Calculated properties

When an O atom (bonded to 1 In and 3 Zn; 3.41 Å from the defect) at interstitial H (charge +1; as a hydroxyl; nearest metals Zn at 2.4 Å, Zn at 2.4 Å, Zn at 2.5 Å, In at 2.8 Å and Ga at 2.8 Å) in amorphous In-Ga-Zn-O (In:Ga:Zn = 1:3:6) is calculated with r2SCAN (remark: such values missed their lab check; a learned potential made the glass; includes a lasting rearrangement of the glass), the ¹⁷O quadrupolar coupling constant C_Q is -3.46 MHz and the electric field gradient asymmetry parameter is 0.48.

We ran r2SCAN on an O atom (neighbours Zn at 1.97 Å (which has 4 O), Ga at 2.03 Å (5 O), In at 2.06 Å (4 O), In at 2.30 Å (6 O); 2.88 Å from the defect) at an O vacancy with one H 2.3 Å away (charge -1; as H on metal; the missing O was bonded to 2 In and 2 Ga; the metals nearest to the vacant site are In at 1.8 Å, Ga at 2.2 Å, In at 2.4 Å, Ga at 2.4 Å and In at 2.8 Å) in amorphous In-Ga-Zn-O (In:Ga:Zn = 3:2:1) (remark: such values missed their lab check; a learned potential made the glass; metals trap two of the electrons, and in HSE06 such forms are almost never as stable as charge +1) and found that its ¹⁷O quadrupolar coupling constant C_Q is -2.98 MHz and its electric field gradient asymmetry parameter is 0.70.

We ran LAK on r2SCAN geometries on an O atom (bonded to 2 Ga and 1 Zn at 1.84 to 1.96 Å) in amorphous In-Ga-Zn-O (In:Ga:Zn = 1:4:1) (defect-free, quenched sample 3) (remark: such values missed their lab check; a learned potential made the glass) and found that its ¹⁷O quadrupolar coupling constant C_Q is 5.25 MHz.

We ran r2SCAN on an O atom (bonded to 2 Ga; 3.54 Å from the defect) at an O vacancy holding two H (charge +2; as one H on metal and a hydroxyl; the missing O was bonded to 2 Ga and 1 Zn; nearest metals Ga at 1.8 Å, Ga at 1.9 Å, Zn at 3.2 Å, Ga at 3.4 Å and Ga at 3.5 Å) in amorphous GaZnO_x (Ga/Zn = 2/1) (remark: such values missed their lab check; a learned potential made the glass) and found that its ¹⁷O quadrupolar coupling constant C_Q is -4.84 MHz and its electric field gradient asymmetry parameter is 0.88.

We ran r2SCAN on an O atom (bonded to 2 In and 2 Zn; 3.05 Å from the defect) at an O vacancy (charge 0; the missing O was bonded to 3 In and 1 Zn; nearest metals Zn at 1.6 Å, In at 2.0 Å, In at 2.0 Å, In at 2.9 Å and In at 3.1 Å) in amorphous InZnO_x (In/Zn = 1/1) (remark: such values missed their lab check; a learned potential made the glass) and found that its ¹⁷O quadrupolar coupling constant C_Q is -3.16 MHz and its electric field gradient asymmetry parameter is 0.74.

We ran LAK on r2SCAN geometries on an O atom (bonded to 1 In, 1 Ga and 1 Zn at 1.82 to 2.16 Å) in amorphous In-Ga-Zn-O (In:Ga:Zn = 3:1:1) (defect-free, quenched sample 5) (remark: such values missed their lab check; a learned potential made the glass; the sign means little, as η is near 1) and found that its ¹⁷O quadrupolar coupling constant C_Q is -5.16 MHz.

When an O atom (of a hydroxyl; neighbours Ga at 2.01 Å (which has 5 O), In at 2.20 Å (6 O); H at 0.973 Å; 0.97 Å from the defect) at interstitial H (charge -1; as a hydroxyl; nearest metals Ga at 2.4 Å, Ga at 2.6 Å, In at 2.7 Å, Ga at 2.9 Å and In at 2.9 Å) in amorphous InGaO_x (In/Ga = 1/2) is calculated with HSE06 on r2SCAN geometries (remark: such values missed their lab check; a learned potential made the glass; metals trap two of the electrons, and in HSE06 such forms are almost never as stable as charge +1; includes a lasting rearrangement of the glass), the ¹⁷O quadrupolar coupling constant C_Q is -6.66 MHz and the electric field gradient asymmetry parameter is 0.30.

We ran r2SCAN with semicore states on an O atom (bonded to 1 Ga and 2 Zn at 1.82 to 1.94 Å) in amorphous In-Ga-Zn oxide (In:Ga:Zn = 1:1:2) (defect-free, quenched sample 7) (remark: such values missed their lab check; a learned potential made the glass) and found that its ¹⁷O quadrupolar coupling constant C_Q is 5.45 MHz.

We ran r2SCAN with semicore states on an O atom (bonded to 2 In and 1 Ga at 1.84 to 2.25 Å) in amorphous In-Ga-Zn-O (In:Ga:Zn = 1:3:2) (defect-free, quenched sample 8) (remark: such values missed their lab check; a learned potential made the glass) and found that its ¹⁷O quadrupolar coupling constant C_Q is 5.17 MHz.

When an O atom (bonded to 3 In and 1 Zn; 2.60 Å from the defect) at an O vacancy with one H 3.6 Å away (charge -1; as H on metal; the missing O was bonded to 2 In, 1 Ga and 1 Zn; the metals nearest to the vacant site are Zn at 1.8 Å, In at 1.8 Å, Zn at 2.5 Å, In at 2.7 Å and In at 3.5 Å) in amorphous In-Ga-Zn-O (In:Ga:Zn = 4:1:1) is calculated with r2SCAN (remark: such values missed their lab check; a learned potential made the glass; it may ionize in a larger cell; metals trap two of the electrons, and in HSE06 such forms are almost never as stable as charge +1), the ¹⁷O quadrupolar coupling constant C_Q is -3.22 MHz and the electric field gradient asymmetry parameter is 0.62.

When an O atom (bonded to 1 In and 3 Zn; 2.96 Å from the defect) at an O vacancy holding one H (charge -1; as H on metal; the missing O was bonded to 2 In and 2 Zn; nearest metals In at 1.9 Å, Zn at 2.1 Å, Zn at 2.1 Å, In at 2.2 Å and Zn at 3.5 Å) in amorphous InZnO_x (In/Zn = 1/2) is calculated with HSE06 on r2SCAN geometries (remark: such values missed their lab check; a learned potential made the glass; it may ionize in a larger cell; metals trap two of the electrons, and in HSE06 such forms are almost never as stable as charge +1), the ¹⁷O quadrupolar coupling constant C_Q is 1.17 MHz.

We ran HSE06 on r2SCAN geometries on an O atom (of a hydroxyl; neighbours Ga at 2.04 Å (which has 5 O), Zn at 2.17 Å (6 O), In at 2.36 Å (5 O); H at 0.972 Å; 0.97 Å from the defect) at interstitial H (charge +1; as a hydroxyl; nearest metals Ga at 2.5 Å, In at 2.5 Å, Ga at 2.8 Å, Zn at 2.9 Å and In at 2.9 Å) in amorphous In-Ga-Zn-O (In:Ga:Zn = 2:1:3) (remark: such values missed their lab check; a learned potential made the glass) and found that its ¹⁷O quadrupolar coupling constant C_Q is -6.59 MHz and its electric field gradient asymmetry parameter is 0.60.